DFT results

HSE06 hybrid DFT run on Ti6PdIn (#200), neutral Ti-on-Pd antisite defect, periodic cell with 32 atoms finished: electronic density of states near the Fermi level (within about 0.4 eV) = 0.879 states/eV per atom
r²SCAN+SOC run on HfPt6Ag (P4/mmm), neutral Hf vacancy, 32-atom cell finished: electronic density of states near the Fermi level (within about 0.4 eV) = 0.839 states/eV per atom